formula  space group  case  theory  remark  Hall carrier density at 295 K from the absolute value of the average Hall coefficient [×10²² cm⁻³]  μ$_H$/λ at 295 K (mean free path λ in nm) [cm²/Vs]
In$_2$IrLi  Fm$\bar{3}$m, #225  r2SCAN structure  r2SCAN + Boltzmann transport with a constant mean free path  this method missed its lab check  8.75  0.731